Computed values

When an O atom (bonded to 1 In, 1 Ga and 1 Zn; 3.14 Å from the defect) at interstitial H (charge -1; as H on metal; nearest metals In at 1.9 Å, In at 2.0 Å, Zn at 3.3 Å, Zn at 3.3 Å and Ga at 3.3 Å) in am-InGaZnO4 is calculated with r2SCAN meta-GGA (remark: such values missed their lab check; a learned potential made the glass; usually not the lowest form at this charge), the ¹⁷O quadrupolar coupling constant C_Q is 4.57 MHz and the EFG asymmetry parameter η is 0.77.